First-principles data

[PET-OMat-S (machine-learned potential)] SrMg2N2 (space group #164) (remark: without LO-TO splitting): highest zone-center phonon = 475 cm⁻¹